DFT results

| Formula | System | Theory | Remark | Shortest Hf–N bond length [Å] | Maximum bond distance r_max(Hf–N) [Å] | Shortest Hf–C bond length [Å] | Maximum bond distance r_max(Hf–C) [Å] | r(Hf_ads–F_surf) [Å] | Height h above the top non-H atom of the adsorbate-free slab [Å] |
|---|---|---|---|---|---|---|---|---|---|
| F-terminated Si(100)-(2×1) (one F per dimer atom) | Hf atom (bonded to 3 N and 5 C, and to F of the surface) of intact adsorbed HfCp(NMe2)3, coverage 0.85 per nm² | r²SCAN+rVV10 | partly dissociated, with a bond stretched by over 18%; at best metastable, as a reacted form is lower | 2.00 | 2.44 | 2.48 | 2.55 | 2.28 | 2.2 |